DFT results

BiSb3Se6 [Pmn2_1, #31], point defect H_i
functional: the study of a defect (r2SCAN+rVV10, against HSE06's band edges)
defect's formation energy in mid-gap, under the growth that favours it: 1.03 eV

CdAl2Se4 (cadmium aluminum selenide) [Fd-3m, #227], point defect As_Se
functional: the study of a defect (r2SCAN, against HSE06's band edges, with one trapped carrier's self-interaction removed)
defect's formation energy in mid-gap, under the growth that favours it: 1.11 eV

Sr2RuH6 [Fm-3m], interstitial H
functional: the study of a defect (r2SCAN, against HSE06's band edges)
defect's formation energy in mid-gap, under the growth that favours it: 1.20 eV

Dy4Te3S4 [C2/m], interstitial H
functional: the study of a defect (r2SCAN, against HSE06's band edges)
defect's formation energy in mid-gap, under the growth that favours it: 1.54 eV

PbICl (lead chloroiodide) [P4/nmm, #129], point defect H_i
functional: the study of a defect (r2SCAN+rVV10, against HSE06's band edges)
defect's formation energy in mid-gap, under the growth that favours it: 1.35 eV

ordered Cs0.5Na0.5S [P6_3/mmc, #194], point defect H_i
functional: the study of a defect (r2SCAN+rVV10, against HSE06's band edges)
defect's formation energy in mid-gap, under the growth that favours it: 1.03 eV

TaVO5 [P2_1/c, #14], point defect H_i
functional: the study of a defect (r2SCAN+rVV10, against HSE06's band edges, with one trapped carrier's self-interaction removed)
defect's formation energy in mid-gap, under the growth that favours it: -0.77 eV

KYTe2 [R-3m, #166], point defect Sb_Te
functional: the study of a defect (r2SCAN+rVV10, against HSE06's band edges, with one trapped carrier's self-interaction removed)
defect's formation energy in mid-gap, under the growth that favours it: 0.70 eV
peak energy of the emission: 0.95 eV
defect's classical barrier to capture: 0.69 eV

LuInS3 [Cmc2_1, #36], point defect P_S
functional: the study of a defect (r2SCAN+rVV10, against HSE06's band edges)
defect's formation energy in mid-gap, under the growth that favours it: 1.43 eV
peak of the defect's emission: 1.18 eV
defect's classical barrier to capture: 0.67 eV

Li4SiTeS3 [Pnma, #62], point defect P_S
functional: the study of a defect (r2SCAN, against HSE06's band edges)
defect's formation energy in mid-gap, under the growth that favours it: 1.26 eV

Li2HfBr6 [R-3, #148], point defect Se_Br
functional: the study of a defect (r2SCAN+rVV10, against HSE06's band edges)
defect's formation energy in mid-gap, under the growth that favours it: 1.23 eV
peak energy of the emission: 1.60 eV
defect's classical barrier to capture: 0.67 eV

TmAgSe2 [P2_12_12_1, #19], point defect H_i
functional: the study of a defect (r2SCAN, against HSE06's band edges)
defect's formation energy in mid-gap, under the growth that favours it: 1.73 eV